Simulation summary

Crystal	Symmetry	Case	Method	Remark	Result
SrLa	-	(11-20) slab, t ≈ 12 Å, outermost Sr atoms replaced with Ca	revPBE	-	density of states within about 0.2 eV of the Fermi energy 1.845 states/eV per atom
B20 MnSi(001) surface	P213, No. 198	8.9 Å slab	PBEsol	-	density of states within about 0.2 eV of the Fermi energy 0.570 states/eV per atom; spin polarization near E_F -38.83 %; maximum local spin moment 2.708 Bohr magnetons
tetragonal GaBi(001) surface	P4/nmm, No. 129	4.7 Å slab	PBE	doubtful	density of states within about 0.2 eV of the Fermi energy 0.367 states/eV per atom
monoclinic CuIn2(010) surface	C2/m, No. 12	6.9 Å slab	PBEsol	doubtful	density of states within about 0.2 eV of the Fermi energy 0.426 states/eV per atom
Sc2PtZn	Fm-3m	-	PBEsol	-	density of states within about 0.2 eV of the Fermi energy 0.557 states/eV per atom; mean carrier speed at the Fermi energy 4.485 10⁵ m/s
TiS	P63/mmc	(10-10) surface, 8.3 Å film	PBE	-	density of states within about 0.2 eV of the Fermi energy 1.128 states/eV per atom
RhNiAs	P4/nmm	(001) surface, 12.2 Å film	PBEsol	-	density of states within about 0.2 eV of the Fermi energy 0.336 states/eV per atom
FeB-type YNi	Pnma	(010) surface, 4.1 Å film	PBE	doubtful	density of states within about 0.2 eV of the Fermi energy 0.468 states/eV per atom
tetragonal LaPt2Si2(100) surface	P4/nmm, No. 129	6.5 Å slab	PBE	-	density of states within about 0.2 eV of the Fermi energy 0.634 states/eV per atom
cuprostibite (Cu2Sb)	-	(001)-oriented surface, 18.4 Å slab	PBEsol	doubtful	density of states within about 0.2 eV of the Fermi energy 0.381 states/eV per atom
tetragonal LiSc2Ga2(100) surface	P4/mbm, No. 127	10.3 Å slab	PBE	-	density of states within about 0.2 eV of the Fermi energy 0.999 states/eV per atom
orthorhombic AgPAsI(110) surface	Pmm2, No. 25	8.2 Å slab	PBEsol	doubtful	density of states within about 0.2 eV of the Fermi energy 0.164 states/eV per atom
β-NiAs2(010) surface	-	11.5 Å slab	PBEsol	-	density of states within about 0.2 eV of the Fermi energy 0.481 states/eV per atom
omega-Ti	-	-	LDA (VWN)	-	density of states within about 0.2 eV of the Fermi energy 0.983 states/eV per atom; mean carrier speed at the Fermi energy 2.323 10⁵ m/s
monoclinic FeMoSi2(100) surface	P21, No. 4	9.3 Å slab	PBE	-	density of states within about 0.2 eV of the Fermi energy 0.797 states/eV per atom; spin polarization near E_F 2.37 %; maximum local spin moment 1.754 Bohr magnetons
trigonal LiAg2(0001) surface	P-3m1, No. 164	20.5 Å slab	PBEsol	-	density of states within about 0.2 eV of the Fermi energy 0.284 states/eV per atom